First-principles data

Task: estimate the DFT (r2SCAN) result for an In atom (bonded to 5 O and 1 H; to 6 O without the defect; 2.16 Å from the defect) at an O vacancy holding one H (charge +1; as H on metal; the missing O was bonded to 2 In, 1 Ga and 1 Zn; nearest metals Ga at 1.7 Å, In at 2.2 Å, In at 2.5 Å, Zn at 2.5 Å and Ga at 3.2 Å) in amorphous In-Ga-Zn-O (In:Ga:Zn = 2:1:3) (remark: not checked against measurements; a learned potential made the glass; without the cell's charged background, about 0.2 eV higher per unit of positive charge; with the core hole its sign may differ).
Answer: initial-state In 1s core-level shift (CLS) from the mean In binding energy in the defect-free film 0.07 eV and ΔEB(In 1s, initial state) with respect to the same site in the defect-free cell 0.12 eV

Task: estimate the r2SCAN+rVV10 result for a free-standing (110) film of 6 cation layers cut from tetragonal (P42/nmc) ZrO2 (indexed on a 3.6 × 3.6 × 5.2 Å cell, with 1 HCl taken up on each face per 26 Å² cell) (remark: not checked against measurements; it may have no barrier to the lower form; sensitive to the arrangement of H; only metastable).
Answer: mean d(M–Cl_2c) on the higher-E_vac face 2.70 Å, average Bader charge of 2-fold cation-coordinated chlorine at the higher-vacuum-level surface -0.70 e, mean d(M–O_2c) on the higher-E_vac face 1.98 Å, average Bader charge of 2-fold cation-coordinated oxygen at the higher-vacuum-level surface -1.20 e, mean d(M–O_4c) on the higher-E_vac face 2.27 Å and average Bader charge of 4-fold cation-coordinated oxygen at the higher-vacuum-level surface -1.38 e